Simulation summary

crystal  system  method  remark  quadrupole coupling C_Q of ¹¹⁵In [MHz]  field-gradient asymmetry η
amorphous InGaZnO₄ (a-InGaZnO₄)  In atom (with a share of the trapped electrons; neighbours O at 2.12, 2.23, 2.25, 2.29 and 2.40 Å; nearest metal Ga at 2.90 Å; 2.04 Å from the defect) at an O vacancy (charge 0; the missing O was bonded to 2 In, 1 Ga and 1 Zn; nearest metals Ga at 1.4 Å, In at 2.0 Å, Zn at 2.5 Å, In at 2.7 Å and Zn at 3.2 Å)  r²SCAN  such values missed their lab check, which had only other elements; a learned potential made the glass  143  0.86